Simulation summary

| compound | space group | method | magnetic moment per atom [Bohr magnetons per atom] |
|---|---|---|---|
| SrIn$_{2}$Bi$_{2}$ | P6$_{3}$/mmc, No. 194 | r2SCAN+rVV10 | 0.00 |
| Zn2GaO2N | Cmc21 | r2SCAN+rVV10 | 0.00 |
| Ag$_{2}$In$_{2}$TeSe$_{3}$ | C2, No. 5 | HSE06+D3 | 0.00 |
| Sc$_{3}$Ru$_{4}$Al | Pmmm, No. 47 | r2SCAN meta-GGA | 0.00 |
| YMg$_{8}$Cu$_{4}$ | I4/mmm, No. 139 | r2SCAN meta-GGA | 0.00 |
| Rb$_{3}$TaSe$_{4}$ | Pnma, No. 62 | r2SCAN+rVV10 | 0.00 |
| RbLiSnO$_{2}$ | C2/m, No. 12 | r2SCAN+rVV10 | 0.00 |
| LaMn$_{4}$Si$_{2}$ | Cmmm, No. 65 | DFT (PBEsol) | 0.00 |
| Ra$_{8}$HfTi$_{7}$O$_{24}$ | I4mm, No. 107 | r2SCAN meta-GGA | 0.00 |
| Ba$_{6}$Al$_{2}$O$_{9}$ | I4/m, No. 87 | r2SCAN meta-GGA | 0.00 |
| BaSn$_{2}$Bi | Cm, No. 8 | r2SCAN meta-GGA | 0.00 |
| K$_{2}$AgBiCl$_{6}$ | Fm$\bar{3}$m, No. 225 | r2SCAN+rVV10 | 0.00 |